zinc-blende SiGe [F-43m], S on Si's site, an ordered alloy, in its lowest form at each charge / DD-r²SCAN (remark: not checked against measurements) / isotropic elastic dipole in charge state 0 (positive for lattice expansion) 2.4 eV
Si, chromium interstitial defect (Cr_i), in the lowest form on its migration path / DFT (PBEsol) (remark: the same calculation in r2SCAN missed its lab check) / elastic dipole P at charge +1, Fermi level at the valence band maximum, with Pij = P δij (positive for expansion of the host) 2.9 eV
Rh [Fm-3m], Cu on Rh's site / r2SCAN meta-GGA (remark: the same calculation in PBEsol missed its lab check) / elastic dipole P, with Pij = P δij (positive for expansion of the host) -2.7 eV
cubic diamond (C), substitutional osmium (Os_C), in its lowest form at each charge / HSE06 hybrid DFT / isotropic elastic dipole in charge state 0 (positive for lattice expansion) 40.0 eV
Mo, substitutional scandium (Sc_Mo) / r2SCAN meta-GGA (remark: the same calculation in PBEsol missed its lab check) / elastic dipole P, with Pij = P δij (positive for expansion of the host) 4.9 eV
W, substitutional antimony (Sb_W) / DFT (PBEsol) (remark: this method missed its lab check) / elastic dipole P, with Pij = P δij (positive for expansion of the host) 6.8 eV
B2 RuAl [#221], gallium replacing aluminum (Ga_Al) / r2SCAN meta-GGA (remark: not checked against measurements) / elastic dipole P, with Pij = P δij (positive for expansion of the host) 0.5 eV
Au, substitutional silicon (Si_Au) / r2SCAN meta-GGA (remark: the same calculation in PBEsol missed its lab check) / elastic dipole P, with Pij = P δij (positive for expansion of the host) -2.1 eV
MgO, chromium replacing magnesium (Cr_Mg), in its lowest form at each charge / r2SCAN meta-GGA (remark: the supercell may bias an open shell's anisotropy; not checked against measurements) / elastic dipole P at charge +1, Fermi level at the valence band maximum, with Pij = P δij (positive for expansion of the host) -0.8 eV
Cu, substitutional rhenium (Re_Cu) / r2SCAN meta-GGA (remark: the same calculation in PBEsol missed its lab check) / elastic dipole P, with Pij = P δij (positive for expansion of the host) 4.6 eV
B2 NiAl [Pm-3m], Li on Ni's site / RPBE (remark: not checked against measurements) / elastic dipole P, with Pij = P δij (positive for expansion of the host) 2.5 eV
Ir, substitutional manganese (Mn_Ir) / r2SCAN meta-GGA (remark: the same calculation in PBEsol missed its lab check) / elastic dipole P, with Pij = P δij (positive for expansion of the host) -2.1 eV
L12 Al3Sc, manganese replacing scandium (Mn_Sc) / r2SCAN meta-GGA (remark: not checked against measurements) / elastic dipole P, with Pij = P δij (positive for expansion of the host) -3.8 eV
Nb [Im-3m], vacancy of Nb, in the lowest form on its migration path / DFT (PBEsol) (remark: this method missed its lab check) / elastic dipole P, with Pij = P δij (positive for expansion of the host) -8.7 eV
α-Ta, substitutional silver (Ag_Ta) / DFT (PBEsol) (remark: this method missed its lab check) / elastic dipole P, with Pij = P δij (positive for expansion of the host) -1.4 eV
Ge, substitutional hafnium (Hf_Ge), in its lowest form at each charge / r2SCAN meta-GGA / isotropic elastic dipole in charge state 0 (positive for lattice expansion) 6.7 eV
BN [#216], antisite boron on the nitrogen sublattice (B_N), in its lowest form at each charge / r2SCAN meta-GGA (remark: not checked against measurements) / elastic dipole P at charge -2, Fermi level at the valence band maximum, with Pij = P δij (positive for expansion of the host) 14.0 eV
CaF2-type CoSi2, nickel replacing cobalt (Ni_Co) / RPBE (remark: not checked against measurements) / elastic dipole P, with Pij = P δij (positive for expansion of the host) 0.9 eV
Al [Fm-3m], Cr on Al's site / r2SCAN meta-GGA (remark: the same calculation in PBEsol missed its lab check) / elastic dipole P, with Pij = P δij (positive for expansion of the host) -1.9 eV
cubic TiC, silver replacing titanium (Ag_Ti) / RPBE (remark: not checked against measurements) / elastic dipole P, with Pij = P δij (positive for expansion of the host) 5.6 eV
zinc-blende AlAs [F-43m], As on Al's site, in its lowest form at each charge / DD-r²SCAN (remark: not checked against measurements) / elastic dipole P at charge +2, Fermi level at the valence band maximum, with Pij = P δij (positive for expansion of the host) 1.1 eV
zinc-blende InP [F-43m], interstitial Ge, in the lowest form on its migration path / DFT (PBEsol) (remark: the same calculation in r2SCAN missed its lab check) / elastic dipole P at charge +2, Fermi level at the valence band maximum, with Pij = P δij (positive for expansion of the host) 10.3 eV